Simulation summary

ZnCuLa in No. 74 / r2SCAN, with independent particles / film's extinction coefficient k at 365 nm 2.69 / film's refractive index n at 365 nm 1.66
Mn3Si in I4/mmm / r2SCAN, with independent particles / film's extinction coefficient k at 365 nm 2.95 / film's refractive index n at 365 nm 2.95